harmonic transition-state theory on optB88-vdW//rev-vdW-DF2 run on SiH2I2* → SiHI2* + H* on Si-terminated IrSi(011) (b < a < c) with 7.6 Si nm⁻² preadsorbed, A = 1.57 nm² (remark: the same calculation in rev-vdW-DF2 missed its lab check on clean surfaces' barriers) finished: 200 °C forward rate constant, log10(k/s⁻¹) = 11.0, 300 °C forward rate constant, log10(k/s⁻¹) = 11.2, 400 °C forward rate constant, log10(k/s⁻¹) = 11.4, log10 of the reverse rate constant in s⁻¹ at 300 °C, per site at unit coverages = -7.4, log10 γ at 300 °C, γ = reaction probability per gas-surface collision = -0.3
HSE06 run on argutite (GeO2), Mn_Ge center, charge 0, spin 3/2, about D2h symmetry, nucleus: O with 2 Ge at 1.88 Å and 1 Mn at 1.91 Å, 1.91 Å from the atom with the most spin, mean of 2 alike finished: atomic p spin population ρp (PAW sphere) = -0.011 electrons
rev-vdW-DF2//r2SCAN+rVV10 run on clean (010) facet of β-Ga2O3, reaction Ga(acnac)* + Hacnac(g) → Ga(acnac)2* + H* (on O) (acnac = 4-iminopent-2-en-2-olate) at a top Ga atom (originally bonded to 3 O), cell area 1.37 nm² (remark: not checked against measurements; the surface is metastable, as it has a lower form) finished: reaction energy for uptake of the ligand = -1.83 eV
DD-PBE0 on HSE06 geometries run on w-AlN, Ti_Al-Zn_Al complex, charge -1, spin 1/2, about Cs symmetry, nucleus: N with 2 Al at 1.84 Å, 1 Ti at 1.90 Å and 1 Zn at 2.05 Å, 1.9 Å from the atom with the most spin finished: ¹⁴N Fermi contact hyperfine constant = -3.59 MHz, ¹⁴N anisotropic hyperfine constant b (A∥ = a + 2b) = -0.42 MHz, ¹⁴N quadrupole coupling constant e²qQ/h = -1.23 MHz, local spin population from Voronoi analysis = -0.009 electrons
HSE06 on r2SCAN geometries run on amorphous gallium zinc oxide with an atomic Ga:Zn ratio of 2:1, O atom (neighbours Ga at 1.90 Å (which has 4 O), Ga at 1.90 Å (4 O), Ga at 2.01 Å (5 O), Zn at 2.22 Å (5 O); 2.72 Å from the defect) at an O vacancy (charge +2; the missing O was bonded to 2 Ga and 1 Zn; nearest metals Zn at 2.4 Å, Ga at 2.5 Å, Ga at 2.8 Å, Ga at 2.9 Å and Zn at 3.3 Å) (remark: such values missed their lab check; a learned potential made the glass) finished: ¹⁷O C_Q = 4.61 MHz, asymmetry ηQ of the quadrupole coupling tensor = 0.40
PBEsol at r2SCAN's lattice run on bixbyite In2O3 in Ia-3, N_O-V_In complex, charge 0, C1 symmetry, local vibrational mode: the highest of 2, mainly a stretch of O-N (remark: its lab check passed, but had no case like this) finished: harm. freq. = 1467 cm⁻¹
ωB97X-D3(BJ) run on IrCl(CO)3 + CH3OH → IrH(CH3O)Cl(CO)3 (gas phase, oxidative addition) finished: Ir Hirshfeld charge (product) = 0.20 e
RPBE on r2SCAN+rVV10 geometries run on wurtzite-phase AlN(0001) film with top and bottom RhAl(110) electrodes shorted together, 8 cation planes thick, CsCl-type RhAl strained to fit the film, abrupt single-domain model, polarized from bottom to top, with one N moved from the film's outermost layer into the electrode at the top interface, one per 83 Å², neutral cell (remark: not checked against measurements; the electrode is strained by up to 6.4%) finished: net energy of relocating that N atom into the electrode = 4.49 eV
rev-vdW-DF2 run on an adlayer of atomic N on Rh(100), 1.16 nm² cell finished: mean reaction energy per adsorbate for forming the adlayer from N2(g), at 0.9 nm⁻² = -0.59 eV, mean reaction energy per adsorbate for forming the adlayer from N2(g), at 3.4 nm⁻² = -0.59 eV, mean reaction energy per adsorbate for forming the adlayer from N2(g), at 5.2 nm⁻² = -0.55 eV, mean reaction energy per adsorbate for forming the adlayer from N2(g), at 6.9 nm⁻² = -0.55 eV, mean reaction energy per adsorbate for forming the adlayer from N2(g), at 7.7 nm⁻² = -0.38 eV
r2SCAN+rVV10 run on Si(100)-(2×1):H with one H bonded to each Si of every dimer, band of the antisymmetric Si-O stretch of O bonded to C and Si (mixed with the O-C stretch of CH3 bonded to O; one mode per cell) at the reacting site after the step Si-H* + Si(nPr)(OMe)3 → Si-Si(nPr)(OMe)2* + MeOH, simulation cell of 1.2 nm² (remark: the product may have lower forms) finished: harm. freq. = 811 cm⁻¹, harmonic wavenumber after deuteration (H → D) = 773 cm⁻¹
r²SCAN run on amorphous phase of In-Ga-Zn-O with 2:1:2 cation stoichiometry, 15 O atoms (those within 4 Å of the defect) at an O vacancy with one H 2.2 Å away (charge -1; as H on metal; the missing O was bonded to 2 In and 1 Zn; the metals nearest to the vacant site are Zn at 1.7 Å, In at 2.0 Å, In at 2.4 Å, Zn at 2.9 Å and Ga at 3.5 Å) (remark: not checked against measurements; a learned potential made the glass; metals trap two of the electrons, and in HSE06 such forms are almost never as stable as charge +1; without the cell's charged background, about 0.2 eV higher per unit of positive charge) finished: site-averaged initial-state O 1s CLBE shift relative to the same sites without the defect = 0.18 eV
r2SCAN + T-matrix and Boltzmann transport run on zincblende ZnTe, tellurium vacancies, +2 charge state, 1 × 10²⁰ defects per cm³, at 300 K within the relaxation time approximation, excluding scattering by free carriers (remark: this method missed its lab check on dopants that give free carriers; the defect's scattering is probably a little low; a lower structure may have been missed; this charge state may not be the stable one) finished: phonon frequency f_50 at 50% of the accumulated κph = 0.86 THz, phonon mean free path ℓ at which the normalised accumulated κ is 50% = 140 nm
DD-r2SCAN + one-dimensional multiphonon theory with HSE06 coupling run on beta-Si3N4, B_Si-V_N complex, N site with 3 Si ligands, mean bond length 1.73 Å, net spin moment 0 μB when the charge is +2 and 1 μB when it is +1 (remark: one charge is never the lowest (negative U); such values missed their lab check badly, and real capture can be far faster) finished: direct non-radiative multiphonon capture cross-section for holes at room temperature, defect initially in charge state +1 = 2.3e-20 cm²
r2SCAN+rVV10 run on MeOH adsorbed on fluorinated anatase TiO2(001), with 4.7 terminal F per nm², coverage 0.78 per nm², intact (remark: not checked against measurements; the real surface's reconstruction is left out) finished: E_ads (negative for stable adsorption) = -1.27 eV
HSE06 run on HfZrO4 in Pc, Mg_Hf-H_i complex, net spin moment: 1 μB for charge -2, 0 μB for charge -3 (remark: one charge is never the lowest (negative U); the pair isn't bound at some charges; one vibration describes it poorly; the host also self-traps holes; such barriers missed their lab check, and real ones can be far lower) finished: classical activation energy for hole capture at charge -3, from the CC diagram = 0.38 eV
r2SCAN with a full core hole run on amorphous gallium zinc oxide with an atomic Ga:Zn ratio of 1:5, O atom (neighbours Zn at 1.93 Å (which has 4 O), Zn at 1.96 Å (4 O), Zn at 2.06 Å (5 O), Zn at 2.07 Å (5 O)), defect-free, melt-quenched sample 2, broadened by 1 eV, energy scale aligned to the experimental peak of ZnO (remark: such values missed their lab check; a learned potential made the glass) finished: oxygen K-edge XAS onset (0.25 Mb cross-section threshold) = 531.62 eV, center of gravity of the O K-edge absorption from 528 to 548 eV = 538.77 eV, location of the 1st of 4 maxima in the O K-edge absorption cross-section = 533.6 eV, energy of the 2nd of 4 peaks in the O K-edge XANES = 537.1 eV, O K-edge absorption peak energy (3rd of 4 peaks) = 540.6 eV, energy position of peak 4 of 4 in the O K-edge X-ray absorption near-edge structure = 543.0 eV